First-principles data

Task: estimate the LAK on r2SCAN geometries result for an In atom (bonded to 6 O at 2.13 to 2.43 Å) in low-density amorphous structure of InGaZnO4 at 4.75 grams per cubic centimetre (defect-free, quenched sample 3) (remark: such values missed their lab check, which had only other elements; a learned potential made the glass; the sign means little, as η is near 1).
Answer: C_Q (e²qQ/h) of ¹¹⁵In 97 MHz